According to r²SCAN+rVV10 on rescaled PBEsol geometries, manganese as a solute on the (0001) face of Ru in P6₃/mmc, hexagonal (unreconstructed, with the A step (close-packed, with a square microfacet), on the vicinal (01-19) surface with terraces 10.5 Å wide on average, between A and B steps in turn, one Mn per 8.1 Å of step, with Mn in place of a top-layer Ru atom at the step's foot) (remark: this functional magnetizes the slab) has a magnetic moment of Mn of 3.6 μB.